Calculated properties

TaRh [Cmcm] by PET-MAD-S 1.6 (machine-learned potential) -> formation energy -0.52 eV per atom
CaAuZn2Ge [I4mm] by HSE06 (remark: doubtful: it includes the strain energy of another functional's geometry) -> formation energy -0.46 eV per atom